Simulation summary

With PET-OMAD-S (machine-learned potential), we obtain for NbMo [Pm-3m] an atomic volume of 16.3 A^3/atom. Calculations on BaHgO2 [#166] (-1.5% isotropic strain within the (0001) plane) with PBE0@PBE yield a theoretical band gap E_g of 4.64 eV.